Calculated properties

spinel LiTi2O4 (Fd-3m), metal: Li by r²SCAN => cathodic limit vs. Li 1.26 V, Q$_{red}$ (first step, Li uptake) 161 mAh/g, oxidation potential vs. Li metal 1.75 V, Li capacity of the first oxidation step 161 mAh/g